Calculated properties

[DFT (r2SCAN)] hexagonal Al2Ir3La (P6/mmm): enthalpy of formation = -0.92 eV per atom
[DFT (r2SCAN)] cubic Nb3CaO3 (Pm-3m): total magnetic moment per atom = 0.00 μB per atom
[r2SCAN+rVV10] trigonal AgLiF6 (P-31c): calculated E_g (direct) = 2.02 eV
[LDA] anion-initiated Al3GaP4 on GaP under +1.4% strain (remark: positive if it keeps its carrier in the second material): valence band offset = 0.427 eV, conduction band offset (CBO) = -0.251 eV
[HSE06 defect energies with mass action] 10^20.67 cm⁻³ Nb-doped MoS2 from growth at 1100 °C and anion share 0.85 (remark: an upper limit): common logarithm of the compensating charge per cubic centimetre = 12
[hybrid DFT (HSE06)] hexagonal NaAs4O6Br (P6/mmm): calculated E_g (direct) = 4.54 eV
[DFT (r2SCAN)] monoclinic YK3F6 (P2_1/c): enthalpy of formation = -3.58 eV per atom
[r2SCAN+rVV10] Ga4AlAs5 (Cmc21): calculated density = 5.01 g/cm³, energy relative to competing phases = 7 meV per atom, energy of cohesion = 3.58 eV per atom
[r2SCAN+rVV10] Be9Te6Se2Br2 (P222): volume per atom = 21.7 Å^3/atom
[LDA] Y3Si5 on Si, doped to 3 × 10²⁰ cm⁻³: electron Schottky barrier = 0.0193 eV, interfacial work of separation = 2.96 J m-2, E_F depth into the slab bands = 0.00 eV, common logarithm of the n-contact specific contact resistance = -9.38 Ω cm², log₁₀ ρ_c,p = -8.60 Ω cm²
[r2SCAN+rVV10] orthorhombic ordered GaSb0.25As0.75 (Pmc2_1): total magnetic moment per atom = 0.00 μB per atom
[DFT (r2SCAN)] cubic ZnNi2Sc (Fm-3m): volume per atom = 13.4 Å^3/atom